Simulation summary

1. Hf3Te2S2Cl4 [P2, #3]: HSEsol theoretical band gap 0.69 eV
2. Cs2Zn3TeS3 [C2, #5]: HSE06 theoretical band gap 3.47 eV
3. Ba2FeSbO6 [P3m1, #156]: r2SCAN theoretical band gap 0.71 eV
4. cesium hexafluorohafnate (Cs2HfF6) [P-3m1, #164]: r2SCAN+rVV10 theoretical band gap 8.24 eV
5. Ra2IBr3 [Pmn21, #31]: HSE06 theoretical band gap 5.03 eV
6. U2B3C2 [Cmmm, #65]: r2SCAN theoretical band gap 0.00 eV
7. La2Cm4O9 [P31m, #157]: HSE06 theoretical band gap 4.68 eV
8. Cu3MoCl6 [P31m, #157]: r2SCAN+rVV10 theoretical band gap 1.67 eV
9. TlNbO4 [P2/c]: r2SCAN theoretical band gap 2.62 eV
10. Li2ReI6 [R32, #155]: r2SCAN+rVV10 theoretical band gap 1.04 eV
11. TlCr3O8 [C2/m, #12]: r2SCAN+rVV10 theoretical band gap 1.48 eV
12. orthorhombic mercuric oxide: HSE06 theoretical band gap 2.42 eV [experimental value: band gap = 2.2 eV]
13. Co6NiRh [P-6m2, #187]: PBE theoretical band gap 0.00 eV
14. KYbLuF6 [P-6, #174]: HSE06 theoretical band gap 2.94 eV
15. TaTe2Br6 [P-1, #2]: HSE06 theoretical band gap 1.39 eV
16. KTlO2 [R-3m, #166]: r2SCAN+rVV10 theoretical band gap 1.32 eV